Calculated properties

Task: estimate the r²SCAN result for Ba₄MgZn₃Ge₄ (barium magnesium zinc germanide) in I-42m, #121.
Answer: energy of formation -0.56 eV per atom

Q: What does r²SCAN give for intermetallic MoCu₅ in Cmmm, #65?
A: The energy of formation is 0.26 eV per atom.

Task: estimate the RPA@r²SCAN result for BiPS2I2 in Pm.
Answer: energy of formation -0.31 eV per atom

Q: What does SCAN give for intermetallic Ag₄Al in Immm, #71 (remark: doubtful: it includes the strain energy of another functional's geometry)?
A: The energy of formation is -0.06 eV per atom.